Simulation summary

We ran MACE-MPA-0 (machine-learned potential) on LiScAgAl (F-43m) and found that its Voigt–Reuss–Hill shear modulus is 38.58 GPa, its VRH Young's modulus is 97.83 GPa, its C11 is 95.94 GPa, its C12 is 57.48 GPa, its C44 is 61.28 GPa and its Voigt-Reuss-Hill Poisson ratio ν_VRH is 0.268.